optB86b-vdW run on a bilayer of α-In2Se3-type In2S3 (fourfold side down) on α-In2Se3-type In2S3 (fourfold side up) midway between AcBbA BcCaB and AcBbA CaAbC stacking, under a vertical pressure of 1 GPa, sites lettered from the bottom, anions in capitals (remark: not checked against measurements; a layer's own planes slip at some shifts, so it may keep its form only by symmetry) finished: energy (enthalpy) relative to AcBbA BcCaB stacking = 31.34 meV per unit cell, interlayer distance between facing atomic planes = 2.918 angstrom